Q: What does LDA give for monoclinic Si3Ge2Sn (#6)?
A: The theoretical gap between filled and empty levels is 0.000 eV.

Task: estimate the GGA-PBEsol result for a neutral Si-on-Ge antisite (next to 1 Ge, 2 Si and 1 Sn) in SnGe2Si13 (Cm) (32-atom cell).
Answer: theoretical gap between filled and empty levels 0.045 eV

Task: estimate the r²SCAN result for a Ge_In center (site 2 of 2) in rhombohedral In2Al2BAs5 (#160) (1 in 8).
Answer: theoretical gap between filled and empty levels 0.000 eV

Task: estimate the HSE06+D3(BJ) result for a v_F⁰ center (site 1 of 2) in triclinic NbS2F2 (#2) (30-atom cell).
Answer: theoretical gap between filled and empty levels 1.541 eV, net spin moment of the cell 1 μB and largest spin moment on one atom 0.608 μB

Task: estimate the M05-2X result for V substituting for W in Ba2WO5 (Pnma) (1 in 4).
Answer: theoretical gap between filled and empty levels 4.391 eV, net spin moment of the cell 1 μB and largest spin moment on one atom 0.324 μB

Q: What does LDA give for a Ge_Sb center (site 3 of 3) in trigonal Sb2Se (#164) (1 in 24)?
A: The theoretical gap between filled and empty levels is 0.000 eV.

Task: estimate the DD-PBE0 result for an Au_Mg center in tetragonal MgLa2SiO6 (#87) (1 in 4).
Answer: theoretical gap between filled and empty levels 2.689 eV, net spin moment of the cell 1 μB and largest spin moment on one atom 0.555 μB

Q: What does r²SCAN give for a v_P⁰ center (site 3 of 8) in rhombohedral In3Al5P8 (#160) (48-atom cell)?
A: The theoretical gap between filled and empty levels is 0.000 eV.

Q: What does r²SCAN give for Ag substituting for Bi in MgBi2O6 (P42/mnm) (1 in 8)?
A: The theoretical gap between filled and empty levels is 0.089 eV.

Q: What does AM05 give for a Sb_Si center in cubic inverse perovskite Ca3SiO (1 in 7)?
A: The theoretical gap between filled and empty levels is 0.000 eV.

Task: estimate the DD-RSH-CAM result for a H_i⁰ center in monoclinic Na4FeO3 (#9) (48-atom cell).
Answer: theoretical gap between filled and empty levels 1.180 eV, net spin moment of the cell 23 μB and largest spin moment on one atom 3.810 μB

Task: estimate the r2SCAN+rVV10 result for trigonal Ge (#164).
Answer: theoretical gap between filled and empty levels 0.089 eV